First-principles data

| Formula | Space group | Case | Theory | Result |
|---|---|---|---|---|
| ZnSe–AlP heterointerface on GaAs0.75P0.25(110) | - | - | HSE06+SOC | valence band offset Ev(ZnSe) − Ev(AlP) -0.0521 eV; calculated Eg(ZnSe) 2.34 eV; calculated Eg(AlP) 2.10 eV |
| MgNb2N2 | R-3m | no spin | vdW-DF-cx | shear modulus 133 GPa; E-modulus 331 GPa |
| orthorhombic Cu2SnTe3(010) with a cubic NbC(100) overlayer | - | - | r²SCAN+rVV10 | work of interfacial separation 0.756 J m⁻²; closest atomic contact across the interface 1.91 Å; work function of NbC minus that of Cu2SnTe3 -0.898 eV |
| TaN-terminated Ta2N(10−11)–Bi(0001) interface | - | - | r²SCAN+rVV10 | work of separation (WoS) 1.36 J m⁻²; work of adhesion Wad (at most 2γ_metal) 0.622 J m⁻²; angle of contact 0 degrees; interlayer distance at the interface 1.96 Å |